DFT results

Ca3NiIn3Si2 (calcium nickel indium silicide) (P-62m) by DFT-r2SCAN → calculated band gap 0.00 eV
AuAsSe (Cm) by DFT-HSE06 → calculated band gap 0.00 eV
MgMn3Fe3P4 (P-6m2) by DFT-r2SCAN → bulk modulus 174 GPa
BeAg2SiO4 (Pca21) by DFT-r2SCAN → gap slope with pressure 6.7 meV/GPa, calculated gap slope with log volume -0.85 eV, calculated least direct gap slope with log volume -0.85 eV, hydrostatic bulk modulus 127 GPa
NaSc3H14P8O24 (P-1) by DFT-r2SCAN → elastic constant (C11) 30.7 GPa, elastic constant (C12) 21.1 GPa, elastic constant (C13) 22.5 GPa, elastic constant (C22) 93.0 GPa, elastic constant (C23) 15.4 GPa, elastic constant (C33) 83.4 GPa
Ba4NbAs4 (barium niobium arsenide) (P42/nmc) by r2SCAN+rVV10 → quadrupole coupling size (Nb) 6.79 MHz, highest NQR line (Nb) 1.13 MHz, field gradient Vzz (As) -4.47 ×10²¹ V/m², field gradient's asymmetry (As) 0.70, quadrupole coupling size (As) 33.6 MHz, highest NQR line (As) 18.1 MHz
CaLa2Ga (Cmcm) by DFT-r2SCAN → electrons outside the atoms per formula unit 0.20
intermetallic LaRhAgGa2 (P4/nmm) by DFT-r2SCAN → elastic constant (C11) 151 GPa, elastic constant (C12) 72.4 GPa, elastic constant (C13) 76.1 GPa, elastic constant (C33) 117 GPa, elastic constant (C44) 29.6 GPa, elastic constant (C66) 43.2 GPa
YBi15O24 (yttrium bismuth oxide) (Pm) by DFT-r2SCAN → mean Bader basin volume (Y) 14.0 Å³, mean Bader basin volume (Bi) 21.1 Å³, mean Bader basin volume (O) 14.7 Å³
Cu2Sb-type AlMnGe (P4/nmm) by DFT-r2SCAN → shear modulus 72.0 GPa, Young's modulus 177 GPa, Poisson ratio 0.23, density 5.76 g/cm³, hydrostatic bulk modulus 109 GPa, universal anisotropy index 0.37; vs observed: density 5.65 g/cm³ (tetragonal)
CH3KO4S (P21/c) by r2SCAN+rVV10 → hole mass (at 6° from c) 5.2 m_e, hole mass (along b) 9.6 m_e, hole mass (at 6° from the normal to the bc plane) 29 m_e
Ca2PdGe (calcium palladium germanide) (P21/m) by DFT-r2SCAN → interband ε2 (0.5 eV) 14, interband ε2 (0.75 eV) 14, interband ε2 (1 eV) 14, interband ε2 (1.25 eV) 26, interband ε2 (1.5 eV) 27, interband ε2 (2 eV) 13
Sr2ZnIn (Fm-3m) by DFT-r2SCAN → elastic constant (C11) 42.7 GPa, elastic constant (C12) 23.3 GPa, elastic constant (C44) 27.4 GPa
intermetallic Ti5MnIr4 (P4/mmm) by DFT-r2SCAN → resistivity times mean free path along worst axis 32.6 ×10⁻¹⁶ Ω m²
monoclinic EuI2 by r2SCAN+rVV10 → site moments (Eu) 6.94 μB
Heusler InAg2Y by DFT-r2SCAN → states at the Fermi level 0.34 per eV per atom
TiFeSb (titanium iron antimonide) (Pnma) by DFT-r2SCAN → formation energy -0.27 eV per atom
Na3Mg2NpO6 (C2/m) by r2SCAN+U → formation energy -2.66 eV per atom
TmSO5H (P21/c) by DFT-r2SCAN → distance to the next valence band 0.00 eV
Tl3UBr6 (thallium uranium bromide) (P21/c) by r2SCAN+U → energy above hull 27 meV/atom, density 5.86 g/cm³
Sm3NiSi2 (Pnma) by DFT-r2SCAN (remark: 4f levels left out) → calculated band gap 0.00 eV
Pt2GeO6 (C2/m) by r2SCAN+rVV10 → elastic constant (C11) 150 GPa, elastic constant (C12) 73.7 GPa, elastic constant (C13) 118 GPa, elastic constant (C22) 360 GPa, elastic constant (C23) 65.7 GPa, elastic constant (C33) 156 GPa
C21H44LiN3Si2 (P1) by r2SCAN+rVV10 → gap slope with pressure 248 meV/GPa, calculated gap slope with log volume -2.24 eV, calculated least direct gap slope with log volume -2.27 eV, hydrostatic bulk modulus 9.0 GPa
ZrRh6Si4 (zirconium rhodium silicide) (P-6m2) by DFT-r2SCAN → interband ε2 (0.5 eV) 33, interband ε2 (0.75 eV) 38, interband ε2 (1 eV) 29, interband ε2 (1.25 eV) 20, interband ε2 (1.5 eV) 28, interband ε2 (2 eV) 21
rhombohedral TiCdO3 by r2SCAN shifted to the HSE06 gap → onset of direct absorption at 1 per μm 4.76 eV, calculated onset above band gap 0.10 eV, onset of direct absorption at 10 per μm 5.01 eV, direct absorption at 589 nm 0.00 per μm, efficiency of an ideal solar cell 0.5 μm thick by direct absorption 0.0 %
ThTl2I4Br2 (C2/m) by r2SCAN+rVV10 → mean Bader charge (Tl) 0.68 e, mean Bader charge (Th) 2.30 e, mean Bader charge (I) -0.59 e, mean Bader charge (Br) -0.66 e
Tl3Pu2HfSe6 (thallium plutonium hafnium selenide) (C2/m) by r2SCAN+rVV10 → calculated whole band gap of the insulating spin 1.65 eV
RbCrMoF6 (rubidium chromium molybdenum fluoride) (C2/c) by r2SCAN+U → energy above hull 91 meV/atom, density 3.51 g/cm³
C12H8N2O6S (Pmn21) by r2SCAN+rVV10 → hole mass (along c) 9.2 m_e, hole mass (along b) 14 m_e
La2PtCu2 (C2/m) by DFT-r2SCAN → unscreened plasma energy of free electrons 2.93 eV, least unscreened plasma energy over polarisations 2.63 eV, lowest plasmon 11.56 eV, plasmonic quality −ε1/ε2 at 633 nm 0.47, sunlight absorbed by an opaque piece 41 %, daylight through a 10 nm film 39 %
Hf8CoAu2 (C2/m) by DFT-r2SCAN → states at Fermi level with spin-orbit coupling 0.56 per eV per atom
intermetallic La2Pd4Zn5 (Fmmm) by DFT-r2SCAN → formation energy -0.65 eV per atom